Calculated properties

Formula  Symmetry  System  Theory  Remark  Result
gaseous Nb(SiMe3)F4  -  name: tetrafluoro(trimethylsilyl)niobium  binary-encounter-Bethe (BEB) theory on Hartree-Fock orbitals with an ωB97M-V threshold  not checked against measurements  Maxwell-averaged electron ionisation rate coefficient ⟨σv⟩ at T_e = 2 eV 2.5e-16 m³/s; Maxwell-averaged electron ionisation rate coefficient ⟨σv⟩ at T_e = 3 eV 2.2e-15 m³/s; Maxwell-averaged electron ionisation rate coefficient ⟨σv⟩ at T_e = 5 eV 1.6e-14 m³/s; Maxwell-averaged electron ionisation rate coefficient ⟨σv⟩ at T_e = 10 eV 1e-13 m³/s
SiH3SiHSiH3 on the Si-terminated (10-12) surface of NbSi2 precovered with 9.1 Cl/nm²  -  surface cell area 1.53 nm²  RPBE//rev-vdW-DF2  the same calculation in rev-vdW-DF2 missed its lab check on clean surfaces; the surface itself rearranges; the layer rearranges into a higher form than its reference, and a lower one may exist; an adsorbed state may be short-lived; the layer has a lower arrangement that the search missed; the search may have missed a lower arrangement of the layer; may include a further rebuilding of the surface  ΔΔE_ads vs. clean surface (positive = weaker binding) 1.90 eV
TiN(111), with a full layer of NH in the places of the next N  -  one impact of a neutral 25 eV Ar atom, incident along the normal, on a line that passes 1.44 Å from H 1.0 Å above the top and 1.54 Å from H 1.0 Å above the top, slab at 0 K  r2SCAN molecular dynamics  one trajectory, not a mean  maximum recoil energy E_r,max of H slab atoms 0.44 eV
GeSe2 in the amorphous state  -  one Xe atom, site of lowest insertion energy in one supercell, nearest atom of the unperturbed glass 3.58 Å from its center, tightest contact Xe–Se 3.75 Å  PBE0-D3(BJ) on r2SCAN+rVV10 geometries  not checked against measurements; a learned potential made the glass  solution energy E_sol (gas-phase reference, negative = bound) -0.40 eV
clean Cu(100)  -  ordered monolayer of the amine C6H7N (R-NH2 → RNH2*, R = phenyl), surface density 4.51 molecules per nm², 2 in each cell  optB88-vdW on rev-vdW-DF2 geometries  this kind of calculation missed its lab check; such changes were mostly too negative; noisy by about 0.05 eV; not every molecule is bonded to the surface  change in work function after coating (Δφ) -1.27 eV
amorphous multicomponent oxide with In, Ga and Zn cations in a mole ratio of 5:1:6  -  Zn atom (with a share of the trapped electrons; neighbours O at 1.99, 2.06 and 2.17 Å; nearest metal Zn at 2.43 Å; 1.6 Å from the defect) at an O vacancy with one H 2.4 Å away (charge -1; as H on metal; the missing O was bonded to 1 In and 2 Zn; the metals nearest to the vacant site are Zn at 1.5 Å, Zn at 1.6 Å, In at 2.4 Å, Zn at 2.8 Å and Zn at 2.9 Å)  r2SCAN ΔSCF  not checked against measurements; a learned potential made the glass; it may ionize in a larger cell; metals trap two of the electrons, and in HSE06 such forms are almost never as stable as charge +1; without the cell's charged background, about 0.2 eV higher per unit of positive charge  Zn 2p core-level binding energy shift relative to the Zn average in the defect-free film -0.16 eV
ordered Mg0.5Zn0.5Se  P-4m2  point defect W_{Zn}, ordered alloy  DD-RSH-CAM  spin-orbit coupling matters here, and is left out; less sure for a partly filled d or f shell  (+2/+1) thermodynamic transition level above the valence band edge 1.60 eV; (+2/+1) thermodynamic transition level below the conduction band edge 2.15 eV; (+1/0) thermodynamic transition level above the valence band edge 2.43 eV; (+1/0) thermodynamic transition level below the conduction band edge 1.32 eV; (0/−1) thermodynamic transition level above the valence band edge 3.25 eV; (0/−1) thermodynamic transition level below the conduction band edge 0.50 eV
oxygen interstitial near the heterointerface of an amorphous ZrO2 film on amorphous Al2O3  -  distance to interface 1 = 2.7 Å, in a-ZrO2, local coordination 1 Al + 1 O at q = +2, 3 Al at q = -2  r²SCAN  one site in one model; shallow levels aren't counted; includes a wider rearrangement of the stack; the defect moves or rebonds away from this site; its depth differs with its charge  stable defect charge at E_F − E_V = 0, with E_V that of a-ZrO2 1 e; stable defect charge for the Fermi level at the bottom of the conduction band of amorphous ZrO2 -2 e